1. YV$_{2}$Sn$_{2}$ in I4/mmm, with the lattice vectors of YV$_{2}$Ge$_{2}$: LAK density of states within about 0.2 eV of the Fermi level 0.432 states/eV per atom
2. TiAu$_{4}$ in I4/m: LDA density of states within about 0.2 eV of the Fermi level 0.690 states/eV per atom
3. MgRhNi$_{2}$C in P4/mmm: LDA density of states within about 0.2 eV of the Fermi level 0.683 states/eV per atom
4. TaVSi$_{2}$As$_{2}$ in P4mm: r²SCAN density of states within about 0.2 eV of the Fermi level 0.231 states/eV per atom
5. La$_{2}$Ni$_{2}$GeP in P$\bar{6}$m2: HISS density of states within about 0.2 eV of the Fermi level 0.286 states/eV per atom
6. YPtAuAg in I-4m2, +1% uniaxial strain along [001], other dimensions held: r²SCAN density of states within about 0.2 eV of the Fermi level 0.467 states/eV per atom, mean Fermi velocity 5.132 10⁵ m/s, energy relative to the unstrained cell 0.976 meV/atom, uniaxial stress, positive in tension 1.802 GPa
7. Pd2Ag2Al in I4/mmm: r²SCAN density of states within about 0.2 eV of the Fermi level 0.249 states/eV per atom
8. VPt3 in Pm-3m: r2SCAN+rVV10 density of states within about 0.2 eV of the Fermi level 0.947 states/eV per atom, mean Fermi velocity 2.936 10⁵ m/s, spin polarisation near the Fermi level 63.57 %, largest spin moment on one atom 1.675 μB; vs experiment: VPt3 (phase not stated): ordered moment 1 μB (for V, 1.7 K, atomically ordered)
9. IrCu in I4$_{1}$/amd: HSE03 density of states within about 0.2 eV of the Fermi level 0.624 states/eV per atom, mean Fermi velocity 3.648 10⁵ m/s
10. NiAl in Pmmn: v2-sregTM density of states within about 0.2 eV of the Fermi level 0.591 states/eV per atom, mean Fermi velocity 4.737 10⁵ m/s
11. Sc$_{2}$TiB$_{6}$ in P6/mmm: LDA density of states within about 0.2 eV of the Fermi level 0.266 states/eV per atom
12. TiMo2Si2C5 in P3m1: LDA density of states within about 0.2 eV of the Fermi level 0.353 states/eV per atom
13. hexagonal tungsten carbide: HSE12+SOC density of states within about 0.2 eV of the Fermi level 0.071 states/eV per atom
14. AuCu$_{7}$ in Fm$\bar{3}$m: r²SCAN density of states within about 0.2 eV of the Fermi level 0.295 states/eV per atom
15. C49 hafnium disilicide in Cmcm, +1.5% isotropic strain within the (010) plane: r²SCAN density of states within about 0.2 eV of the Fermi level 0.231 states/eV per atom, energy relative to the unstrained cell 6.638 meV/atom, mean in-plane stress, positive in tension 4.395 GPa
16. LuGeTe in P4/nmm: optB88-vdW density of states within about 0.2 eV of the Fermi level 0.502 states/eV per atom
17. trigonal As2EuMg2 in P-3m1, #164, -0.5% (0001) biaxial strain: r²SCAN density of states within about 0.2 eV of the Fermi level 0.778 states/eV per atom, spin polarisation near the Fermi level 99.91 %, largest spin moment on one atom 6.911 μB, energy relative to the unstrained cell 0.493 meV/atom, mean in-plane stress, positive in tension -0.644 GPa
18. InGeTe2 in R-3m, +3% biaxial strain in the (0001) plane: LDA density of states within about 0.2 eV of the Fermi level 0.433 states/eV per atom, mean Fermi velocity 7.563 10⁵ m/s
19. TaPd$_{2}$ in Cmcm, (001) biaxial strain, ε$_{∥}$ = +1.6%, ε$_{⊥}$ = 0: r2SCAN-L density of states within about 0.2 eV of the Fermi level 0.547 states/eV per atom
20. TiMo2RuN2 in Imm2: HSE06 density of states within about 0.2 eV of the Fermi level 0.274 states/eV per atom
21. RuCoNiAl$_{3}$ in P4mm, -2% isotropic strain within the (001) plane: r2SCAN+rVV10 density of states within about 0.2 eV of the Fermi level 0.347 states/eV per atom, energy relative to the unstrained cell 11.14 meV/atom, mean in-plane stress, positive in tension -7.600 GPa
22. cubic BaOsO$_{3}$, pressurized to 8 GPa: r2SCAN+SOC density of states within about 0.2 eV of the Fermi level 0.613 states/eV per atom
23. Pb$_{2}$AsI in R3m, with the lattice vectors of Ca$_{2}$AsI: HSE06 density of states within about 0.2 eV of the Fermi level 0.022 states/eV per atom
24. InCu3O2 in R-3m: OFR2 density of states within about 0.2 eV of the Fermi level 0.075 states/eV per atom
25. Ru2CuNi in P4mm, on the lattice of Ru2PtNi: LDA density of states within about 0.2 eV of the Fermi level 1.163 states/eV per atom, mean Fermi velocity 3.285 10⁵ m/s
26. titanium aluminide in Pmma: LDA (VWN) density of states within about 0.2 eV of the Fermi level 1.036 states/eV per atom, mean Fermi velocity 2.180 10⁵ m/s
27. MgAuZn$_{2}$Se$_{4}$ in I$\bar{4}$2m, (001) biaxial strain, ε$_{∥}$ = +2.4%, ε$_{⊥}$ = 0: LDA density of states within about 0.2 eV of the Fermi level 0.658 states/eV per atom
28. TiAuAl2 in P4/mmm: LDA density of states within about 0.2 eV of the Fermi level 0.464 states/eV per atom, mean Fermi velocity 4.964 10⁵ m/s
29. Hf$_{2}$ZrS$_{4}$Te$_{2}$ in P3m1, pressurized to 1 GPa: r²SCAN density of states within about 0.2 eV of the Fermi level 0.189 states/eV per atom
30. YCu$_{3}$Ge in P4mm, with the lattice vectors of YPt$_{3}$Ge: HSE06 density of states within about 0.2 eV of the Fermi level 0.491 states/eV per atom
31. CuAl$_{3}$ in P2$_{1}$/m, with the lattice vectors of AgAl$_{3}$: r2SCAN+SOC density of states within about 0.2 eV of the Fermi level 0.339 states/eV per atom
32. SrPd2Al in Pmmn: HSE06 density of states within about 0.2 eV of the Fermi level 0.311 states/eV per atom